Simulation summary

Ni2B [I4/mcm], Ga substituting for B, 1 in 8 | r²SCAN-L | near-Fermi-level density of states (DOS, window half-width ≈ 0.4 eV) 0.694 states/eV per atom
SnTe₅ [P2/m], (100) facet, 21.9 Å film | r²SCAN | near-Fermi-level density of states (DOS, window half-width ≈ 0.2 eV) 0.603 states/eV per atom
Sn₂PbTe₃ [Immm], (010) facet, 15.9 Å film | PBEsol | conduction band minimum below the vacuum level 3.87 eV
Ag2HgSnS4 [Pmn21] | r²SCAN | average volume per atom 24.7 Å^3/atom
Nb₃TiC₃ [R3m], (112̄0) facet, 6.2 Å film | HSEsol | workfunction 3.53 eV
MgY2Ag [Fm-3m], neutral Ag interstitial, 32-atom cell, from the pure elements | r²SCAN | formation energy E_f 0.86 eV
CoIr₂Ru [I4/mmm] | MACE-MPA-0 (machine-learned potential) | Voigt–Reuss–Hill shear modulus 194.9 GPa | aggregate Young's modulus Y (VRH) 488.5 GPa | stiffness matrix element C11 515.2 GPa | stiffness matrix element C12 238.7 GPa | stiffness matrix element C13 225.4 GPa | stiffness matrix element C33 558.9 GPa
NiMoTi₂ [P4/mmm] | MS-PBEl | average volume per atom 14.6 Å^3/atom
CaNi4O8 [R-3m], Cu substituting for Ni (site 1 of 2), 1 in 8 | PBEsol (remark: doubtful) | cell length a 5.666 Å | c-axis length 16.54 Å | average nearest-neighbor distance at the 6-coordinate dopant site 1.996 Å | relative change in volume per atom 0.783 %
Rh₃W [Pmmn] | HSE06 | calculated Eg 0.00 eV
IrIn2 [I4/mcm] | PBEsol | cell length a 6.423 Å | c-axis length 5.711 Å | theoretical density 11.89 g cm⁻³ | mean nearest-neighbor separation 2.774 Å | closest atom–atom distance 2.774 Å
ZnCd₃S₄ [Amm2] | r²SCAN+D3(BJ) | calculated largest spacing between adjacent energy levels near the Fermi level 1.684 eV | calculated highest occupied to lowest unoccupied eigenvalue gap 1.684 eV